Computed values

Task: estimate the HSEsol result for the (100) facet of orthorhombic InGa2As3 (Imm2) (slab thickness = 6.1 Å).
Answer: electron affinity (EA) 4.57 eV

Q: What does PBEsol give for the (010) facet of monoclinic MgCd2ZnS4 (Cm) (slab thickness = 10.0 Å)?
A: The electron affinity (EA) is 3.97 eV.

Q: What does r2SCAN give for a slab cut parallel to the (001) plane of chromium(IV) oxide (CrO2) (thickness: approx. 7 Å)?
A: The electron affinity (EA) is 6.30 eV.

Task: estimate the r2SCAN result for a slab cut parallel to the (10-11) plane of CaZn2Sb2 (thickness ~14 Å, Cd replacing the outermost Zn atoms).
Answer: electron affinity (EA) 3.42 eV

Q: What does PBE give for a nanosheet of W3S5Se (remark: doubtful)?
A: The electron affinity (EA) is 3.49 eV.

Task: estimate the PBE result for the (010) facet of monoclinic Al3BP4 (Cm) (slab thickness = 9.3 Å).
Answer: electron affinity (EA) 4.01 eV

Task: estimate the PBE result for the (001) surface of MnWO4 (P2/c) (7.5 Å film).
Answer: electron affinity (EA) 4.32 eV

Task: estimate the rev-vdW-DF2 result for a nanosheet of rhombohedral GeBiSbTe4 (R3m) (number of layers: 1).
Answer: electron affinity (EA) 4.36 eV

Q: What does LDA give for a sheet of SnPtS3Se (Pm) (1 layer) (remark: doubtful)?
A: The electron affinity (EA) is 5.22 eV.

Q: What does HSE06@PBE give for the (110) surface of zinc-blende AlP (F-43m) (11.7 Å film)?
A: The electron affinity (EA) is 4.19 eV.

Q: What does LDA give for a nanosheet of rhombohedral GeSb2S2Te2 (R3m) (number of layers: 1) (remark: doubtful)?
A: The electron affinity (EA) is 4.49 eV.

Task: estimate the HSE06@PBE result for the (010) facet of orthorhombic ordered Mg0.6Zn0.4O (Immm) (slab thickness = 8.5 Å).
Answer: electron affinity (EA) 2.32 eV

Task: estimate the WC result for the (100) facet of tetragonal PVO4 (I-4) (slab thickness = 10.5 Å).
Answer: electron affinity (EA) 6.14 eV

Q: What does LAK give for a slab cut parallel to the (100) plane of ordered Mg0.8Zn0.2O (≈9-Å-thick layer, film plane {211} in the underlying cubic frame)?
A: The electron affinity (EA) is 4.16 eV.

Measurements on BN (cubic, F-43m) find an electron affinity of -0.3 eV.
Task: estimate the rev-vdW-DF2 result for a sheet of BN (Fmm2) (3 layers).
Answer: electron affinity (EA) 2.09 eV

Q: What does r2SCAN+rVV10 give for a sheet of Ti3SnS8 (P-3m1) (2 layers)?
A: The electron affinity (EA) is 6.41 eV.

Task: estimate the PBE result for the (100) surface of GeTiO4 (P-421m) (4.6 Å film).
Answer: electron affinity (EA) 5.19 eV

Q: What does PBE give for the (110) facet of tetragonal Pb3Se2Te (I4/mmm) (slab thickness = 9.3 Å)?
A: The electron affinity (EA) is 3.77 eV.

Task: estimate the LDA result for a sheet of Ge2SSe (Pmc21) (1 layer).
Answer: electron affinity (EA) 3.65 eV

Task: estimate the PBE+rVV10L result for the (11-20) facet of rhombohedral CaZrSb2 (R-3m) (slab thickness = 8.4 Å).
Answer: electron affinity (EA) 3.99 eV

Task: estimate the rVV10 result for a sheet of AlIn3Se4 (P1) (4 layers) (remark: doubtful).
Answer: electron affinity (EA) 4.40 eV

Q: What does LDA give for an oxygen dopant on a fluorine site (O_F) (1-fold site) in a sheet of vanadium(IV) fluoride (VF4) (6.25% O substitution)?
A: The electron affinity (EA) is 7.31 eV.

Q: What does PBEsol give for the (10-10) facet of trigonal Cd6Te5Se (P31m) (slab thickness = 6.9 Å)?
A: The electron affinity (EA) is 3.87 eV.

Q: What does PBE give for a sheet of AuTlI4 (P21/c) (1 layer)?
A: The electron affinity (EA) is 5.24 eV.